According to DD-PBE0 on HSE06 geometries, B on Si's site next to S on Si's site in diamond cubic Si (space group Fd-3m) (charge 0, spin 1/2, about C3v symmetry, nucleus: Si with 4 Si at 2.35 to 2.36 Å, 5.58 Å from the atom with the most spin, mean of 3 alike) (remark: probably depends on the cell's size) has a net spin on the atom (in its Voronoi cell) of 0.011 electrons.
At the r2SCAN on HSE06 geometries level, an interstitial N atom in 3C-silicon carbide (space group F-43m) (3C polytype, charge 0, spin 1/2, about C2v symmetry, nucleus: C with 4 Si at 1.90 to 1.92 Å, 3.08 Å from the atom with the most spin, mean of 2 alike) shows a net spin on the atom (in its Voronoi cell) of 0.009 electrons.
According to HSE06, Si on Hf's site next to a vacancy of O in monoclinic HfO2 (space group P21/c) (charge -1, spin 1/2, on the O site with 3 Hf at a mean 2.08 Å, about C1 symmetry, nucleus: Hf with 6 O at 2.02 to 2.20 Å, 3.42 Å from the atom with the most spin) has a net spin on the atom (in its Voronoi cell) of 0.040 electrons, a net s spin on the atom (in its PAW sphere) of 0.001 electrons, a net p spin on the atom (in its PAW sphere) of 0.001 electrons and a net d spin on the atom (in its PAW sphere) of 0.018 electrons.